Computed values

Formula & Symmetry & Method & Remark & Formation energy [eV/atom] & measured \\
\hline
Ba$_{4}$ZnCd & Cmmm, No. 65 & vdW-DF3-opt1 & - & -0.21 & - \\
Ti$_{4}$InO$_{2}$S & P$\bar{6}$m2, No. 187 & r²SCAN & - & -1.70 & - \\
HfNbC$_{2}$ & R3m, No. 160 & TM & - & -0.64 & - \\
TaTi2Mo3Al2 & C2 & r2SCAN+D3(BJ)-ATM & - & -0.26 & - \\
WInO$_{4}$ & Cmmm, No. 65 & vdW-DF-cx & - & -1.90 & - \\
TiMo$_{3}$ & Immm, No. 71 & PET-MAD-S 1.6 (machine-learned potential) & - & -0.15 & - \\
K2Li4BiAs & Pmm2 & AM05+SOC & doubtful: it includes the strain energy of another functional's geometry & -0.48 & - \\
Ti$_{6}$SiAs & Pm$\bar{3}$, No. 200 & r2SCAN-L & - & -0.45 & - \\
RhAu$_{3}$ & Pm$\bar{3}$m, No. 221 & r²SCAN & - & 0.16 & - \\
SrZrCo$_{2}$ & P4/mmm, No. 123 & PBEsol & - & 0.11 & - \\
NbCuCo$_{4}$ & F$\bar{4}$3m, No. 216 & r2SCAN+rVV10 & - & 0.00 & - \\
BaSWO$_{6}$ & P3, No. 143 & MS0 & - & -2.16 & - \\
ZrTi$_{2}$N$_{3}$ & P4/nmm, No. 129 & HSE06 & - & -1.78 & - \\
HfV$_{3}$S$_{3}$Se$_{5}$ & P3m1, No. 156 & LDA & doubtful: it includes the strain energy of another functional's geometry & -0.96 & - \\
Ni$_{3}$In$_{2}$Sb & P6/mmm, No. 191 & AM05 & - & -0.20 & - \\
Cu$_{2}$CdSiTe$_{3}$S & Cm, No. 8 & HSE06 & - & -0.37 & - \\
PtNiAl$_{2}$ & I$\bar{4}$m2, No. 119 & optB86b-vdW & - & -0.77 & - \\
CdZnHg2SeTe3 & Cm & optB88-vdW & - & -0.28 & - \\
Ba$_{2}$SeH$_{2}$ & I4/mmm, No. 139 & AM05 & - & -1.07 & - \\
CoAuSn$_{4}$ & P4/mmm, No. 123 & MACE-MPA-0 (machine-learned potential) & - & -0.10 & - \\
MnFe7N2 & I4/mmm & rev-vdW-DF2 & not the ground state; doubtful: it includes the strain energy of another functional's geometry & -0.06 & - \\
W$_{2}$Mo$_{2}$Te$_{3}$S$_{3}$Se$_{2}$ & Pm, No. 6 & rVV10 & doubtful: it relaxed to a cell whose proportions differ from the given one's by over 8% & -0.50 & - \\
Zr$_{6}$C$_{2}$O & P$\bar{3}$1m, No. 162 & optB88-vdW & - & -1.11 & - \\
AgIn$_{4}$AlSe$_{8}$ & P$\bar{4}$2m, No. 111 & optB86b-vdW & - & -0.52 & - \\
AuAg$_{4}$In & P3m1, No. 156 & r²SCAN & - & 0.02 & - \\
cadmium metasilicate & Ibam, No. 72 & PBEsol & - & -2.08 & CdSiO3 (phase not stated): formation enthalpy -1189 kJ/mol (298 K) \\
Cu4AgAl5 & P4/mmm & r2SCAN+rVV10 & - & -0.12 & - \\
Pt$_{5}$Ag & P4/mmm, No. 123 & TPSS & doubtful: it includes the strain energy of another functional's geometry & 0.01 & - \\
Li$_{2}$BaGeO$_{4}$ & I$\bar{4}$2m, No. 121 & PBEsol & - & -2.25 & - \\
Cu2PdZn4 & I4/mmm & PBEsol & - & -0.15 & - \\
Ga$_{3}$Al$_{3}$P$_{5}$As & P3m1, No. 156 & LDA & - & -0.47 & - \\
2H-copper(I) gallium oxide & P6$_{3}$/mmc, No. 194 & PBEsol & - & -1.41 & - \\